Simulation summary

Cr₂FeAl (space group F4̄3m), (1 1 0)-oriented surface, 6.0 Å slab; mBEEF (remark: doubtful); DOS within ~0.2 eV of EF: 0.584 states/eV per atom; electron spin polarization in an energy window around EF: -22.77 %; largest local magnetic moment (spin contribution): 3.335 Bohr magnetons
YFePdSi₂ (space group I4̄m2); DFT-HSE06; DOS within ~0.2 eV of EF: 0.254 states/eV per atom
epsilon1-Cu₃Ge (space group Pmmn), (1 0 0)-oriented surface, 10.4 Å slab; WC; DOS within ~0.2 eV of EF: 0.349 states/eV per atom
Fe2PdNi (space group I4/mmm), (100) surface, 9.0 Å film; HSEsol (remark: doubtful: the cells may be in different spin or electronic states, so their differences needn't come from the stated change); DOS within ~0.2 eV of EF: 0.315 states/eV per atom; electron spin polarization in an energy window around EF: -30.83 %
CaAlF₆ (space group Fm3̄m), (0 0 1)-oriented surface, 8.1 Å slab; DFT-PBEsol; DOS within ~0.2 eV of EF: 1.696 states/eV per atom
PdAu2In (space group I-4m2); DFT-PBEsol; DOS within ~0.2 eV of EF: 0.391 states/eV per atom; mean Fermi speed: 8.629 10⁵ m/s; modulus of rigidity (Hill average): 27.34 GPa; Hill-averaged Young's modulus: 77.47 GPa; elastic modulus C11: 176.5 GPa; elastic modulus C12: 143.9 GPa
LaMnRuP₂ (space group I4̄m2), (1 0 0)-oriented surface, 6.0 Å slab; DFT-r2SCAN; DOS within ~0.2 eV of EF: 0.543 states/eV per atom; electron spin polarization in an energy window around EF: -15.13 %; largest local magnetic moment (spin contribution): 3.156 Bohr magnetons
HfPd₂Cu (space group Pmmn); DFT-r2SCAN; DOS within ~0.2 eV of EF: 0.385 states/eV per atom
Ca2Ir2Ga (space group Immm), (100) surface, 6.0 Å film; DFT (LDA) (remark: doubtful); DOS within ~0.2 eV of EF: 0.774 states/eV per atom
Pd₅Sn (space group R32), (101̄0)-oriented surface, 5.5 Å slab; HSE12s; DOS within ~0.2 eV of EF: 0.461 states/eV per atom
VZnGa₂ (space group I4̄m2); DFT-HSE06; DOS within ~0.2 eV of EF: 0.328 states/eV per atom; mean Fermi speed: 5.507 10⁵ m/s
AsP (space group P3m1); r2SCAN+D3(BJ); DOS within ~0.2 eV of EF: 0.119 states/eV per atom
BaMnCoP₂ (space group I4̄m2), (1 0 0)-oriented surface, 3.8 Å slab; r2SCAN+rVV10; DOS within ~0.2 eV of EF: 0.522 states/eV per atom; electron spin polarization in an energy window around EF: -1.31 %; largest local magnetic moment (spin contribution): 3.749 Bohr magnetons
CuSn₄ (space group P4/nbm), (1 0 1)-oriented surface, 4.3 Å slab; DFT-r2SCAN; DOS within ~0.2 eV of EF: 0.427 states/eV per atom
AuAg3 (space group Cmcm), (010) surface, 9.9 Å film; DFT-PBEsol (remark: doubtful); DOS within ~0.2 eV of EF: 0.302 states/eV per atom
ZrZn₂Sb (space group I4̄m2), (1 0 0)-oriented surface, 7.9 Å slab; vdW-DF3-opt2; DOS within ~0.2 eV of EF: 0.590 states/eV per atom
CaMg2Cu4 (space group I4/mmm), (100) surface, 16.4 Å film; DFT-r2SCAN; DOS within ~0.2 eV of EF: 0.371 states/eV per atom
SrZn2GeSi (space group I4mm), (100) surface, 4.3 Å film; DFT-r2SCAN; DOS within ~0.2 eV of EF: 0.314 states/eV per atom
Pt₈In (space group I4/mmm), (1 0 0)-oriented surface, 8.4 Å slab; HSE12s; DOS within ~0.2 eV of EF: 0.828 states/eV per atom
HfTiTaPd (space group P4mm), (1 1 0)-oriented surface, 4.6 Å slab; DFT (LDA); DOS within ~0.2 eV of EF: 1.265 states/eV per atom
Ta₂WAl (space group P4/mmm), (1 1 0)-oriented surface, 7.0 Å slab; vdW-DF3-opt2; DOS within ~0.2 eV of EF: 0.754 states/eV per atom
Ru₃Co₂ (space group P3̄m1), (101̄0)-oriented surface, 6.8 Å slab; DFT-HSE06; DOS within ~0.2 eV of EF: 0.536 states/eV per atom; electron spin polarization in an energy window around EF: -20.38 %; largest local magnetic moment (spin contribution): 2.218 Bohr magnetons
TaW2Mo4 (space group Cm); DFT-PBEsol; DOS within ~0.2 eV of EF: 0.456 states/eV per atom; modulus of rigidity (Hill average): 131.1 GPa; Hill-averaged Young's modulus: 340.8 GPa; Hill-averaged Poisson ratio: 0.299; polycrystalline P-wave velocity: 5.702 km/s; S-wave velocity of the polycrystalline material: 3.051 km/s
ZrAuZn₂ (space group Fm3̄m), (1 1 0)-oriented surface, 4.5 Å slab; DFT-PBEsol (remark: doubtful); DOS within ~0.2 eV of EF: 0.741 states/eV per atom
Zr₄AgZn (space group P4/mmm), (1 1 0)-oriented surface, 4.6 Å slab; DFT-PBEsol; DOS within ~0.2 eV of EF: 1.385 states/eV per atom
Mg₄IrPdIn₂ (space group P6̄m2), (112̄0)-oriented surface, 9.2 Å slab; DFT-PBEsol (remark: doubtful); DOS within ~0.2 eV of EF: 0.510 states/eV per atom
ordered Hf₀.₅Ti₁.₅CN (space group P4mm); MS1; DOS within ~0.2 eV of EF: 0.259 states/eV per atom
Co2AgAl4 (space group R3m), (11-20) surface, 7.0 Å film; DFT-r2SCAN; DOS within ~0.2 eV of EF: 0.486 states/eV per atom; electron spin polarization in an energy window around EF: -27.61 %; largest local magnetic moment (spin contribution): 1.807 Bohr magnetons
Ca₂Pd₂Cu, (100) film, thickness ≈ 7 Å, indices referred to the ordered cell, Mg substituted for the outermost Ca; DFT-HSE06; DOS within ~0.2 eV of EF: 0.326 states/eV per atom
TaNb5Ru6 (space group Immm), (010) surface, 10.3 Å film; DFT-r2SCAN; DOS within ~0.2 eV of EF: 0.645 states/eV per atom
AgIn5, (010) film, about 13 Å thick, with Cd for the outermost In; DFT (LDA) (remark: doubtful); DOS within ~0.2 eV of EF: 0.394 states/eV per atom
Pt₅Au₄ (space group I4/mmm), (1 0 0)-oriented surface, 8.5 Å slab; DFT-HSE06; DOS within ~0.2 eV of EF: 0.661 states/eV per atom